DFT results

Crystal & System & Theory & Remark & Result \\
\hline
bare (100) face of TiN & tricarbonyl(trimethylenemethane)ruthenium adsorbed on a full inhibitor layer of 3-hexyne (bound by hexyne → C6H9* + ½ H2; 2.8 per nm²), surface cell area 1.78 nm² & transition-state theory on optB88-vdW//r²SCAN+rVV10 & not checked against measurements; its electronic state is in doubt; with estimated vibrations & log10 of the first-order rate constant for molecular desorption in s⁻¹ at 150 °C 11.3; log10 of the first-order rate constant for molecular desorption in s⁻¹ at 250 °C 12.9 \\
monoclinic HfO$_{2}$($\bar{1}$11) fluorinated to 18.3 F atoms/nm² & O atom (bonded to H and C, and to Hf of the surface; donating an H bond to F) of intact adsorbed iPrOH, 0.76 nm⁻² coverage & PBEsol ΔSCF on r²SCAN+rVV10 geometries & its lab check passed, but had no case like this; the surface is metastable, as it has a lower form; a bond of the surface opens & binding energy E$_{b}$ of the oxygen 1s level with respect to the vacuum level of the surface without adsorbates (calibrated to one measured line) 539.51 eV; O 1s binding energy shift relative to the substrate peak 1.68 eV \\